Computed values

Within PET-OMat-S (machine-learned potential), PbMgSSe in P4/mmm is found to have a bulk modulus K of 54 GPa. Mn<sub>2</sub>Ir<sub>3</sub>Pt<sub>3</sub>B<sub>2</sub> (manganese iridium platinum boride) in #99 was studied in r2SCAN meta-GGA, where its volume per atom equals 14.0 Å³/atom.